First-principles data

optPBE-vdW run on LuH2I [R-3m] finished: electron effective mass m* = 1.80 m_0
LDA run on SbScSe2Te [Cm] finished: hole effective mass mh* harmonically averaged over directions = 0.371 m_0
LDA run on Sn2CGe [P63mc] finished: atomic volume = 21 Å3/atom
r2SCAN run on Ba2CdBi2 [Cmc21] finished: electron effective mass m* = 0.07 m_0
HSE06 run on WRuAl2 [Cmcm] finished: atomic volume = 14 Å3/atom
r2SCAN run on CaAgCuSi2 [I-4m2], under 4.5 GPa pressure finished: atomic volume = 17 Å3/atom
HSE06 run on Sc4CS3 [Cmmm] finished: D(E) averaged from about 0.2 eV below to about 0.2 eV above EF = 0.248 states/eV per atom, GH = 84.41 GPa, modulus of elasticity (Hill average) = 203.9 GPa, Poisson's ratio (Hill) = 0.208, polycrystalline longitudinal elastic wave velocity vl = 7.916 km/s, aggregate shear-wave velocity VS = 4.808 km/s
PBEsol run on Fe6Al3VSi2 [Cmmm], +0.8% uniaxial strain along [001] finished: D(E) averaged from about 0.4 eV below to about 0.4 eV above EF = 0.748 states/eV per atom, energy relative to the unstrained structure = 0.632 meV per atom, tension-positive uniaxial stress = 2.328 GPa
PBEsol run on Ti3MoSi2 [Fmm2], uniaxial strain ε = +2% along [010] (remark: without LO-TO splitting) finished: highest-frequency Γ mode without LO–TO splitting = 469 cm-1
r2SCAN run on Co5Al4Ge [P4/mmm], +1% axial strain along [001] at fixed cross-section finished: D(E) averaged from about 0.2 eV below to about 0.2 eV above EF = 0.334 states/eV per atom, spin polarization around the Fermi energy = 30.51 %, maximum local spin moment = 0.764 μB, energy relative to the unstrained structure = 1.138 meV per atom, tension-positive uniaxial stress = 3.083 GPa
B3PW91 run on NaCa2BiO [P4/mmm] finished: calculated direct band gap = 1.772 eV
rev-vdW-DF2 run on Nb2CN [Imm2] (remark: doubtful: it includes the strain energy of another functional's geometry) finished: ΔE_mix vs. P-6m2 NbN and P-6m2 NbC = -38.18 meV per atom